DFT results

hydroxylated wurtzite ZnO(0001), with 5.6 bridging OH per nm², surface Zn atom (bonded to 4 O; 1.3 Å below the adsorbate-free surface's top heavy atom) beside intact adsorbed trisilylamine, coverage 0.92 per nm² by r²SCAN ΔSCF on r²SCAN+rVV10 geometries (remark: its lab check passed, but had no case like this; the slab has an unscreened polarization field; at best metastable, as a reacted form is lower; a bond of the surface opens) -> Zn 2p3/2 core-level shift from the substrate line (final-state part only) 0.19 eV